Computed values

According to MS0, Cl2 F2 K1 Rb1 (Cmcm, #63) has an energy of mixing from RbClF and KClF in the I4/mmm structure of 6.011 meV/atom.